[r2SCAN] Ga vacancy near the interface of SiO2 on the polar faces of Al0.25Ga0.75N, d = 5.8 Å from interface 1 on the Al0.25Ga0.75N side, metal-polar Al0.25Ga0.75N (0001) contacting SiO2, 4×N coordination (remark: one site in one model; one charge is only metastable; the defect moves or rebonds away from this site; includes a wider rearrangement of the stack; not converged with the cell's size; an unsure charge correction; the same calculation in HSE06 missed its lab check): E_t − E_v (+4/+3), Al0.25Ga0.75N = -0.28 eV